{"compound": "Sb4SeTe5", "space_group": "C2/m, No. 12", "method": "PBE+D3", "remark": "doubtful: it includes the strain energy of another functional's geometry", "formation enthalpy [eV/atom]": -0.15}
{"compound": "sodium antimonite", "space_group": "C2/c, No. 15", "method": "MACE-MPA-0+D3(BJ) (machine-learned potential)", "formation enthalpy [eV/atom]": -1.73}
{"compound": "MoTaSe4", "space_group": "Cm, No. 8", "system": "isolated sheet, 1L", "method": "LDA", "remark": "doubtful: it includes the strain energy of another functional's geometry", "formation enthalpy [eV/atom]": -0.70}
{"compound": "ReMoS4", "space_group": "Pmma, No. 51", "system": "isolated sheet, 1L", "method": "PET-OMat-S (machine-learned potential)", "remark": "doubtful: it includes the strain energy of another functional's geometry", "formation enthalpy [eV/atom]": -0.63}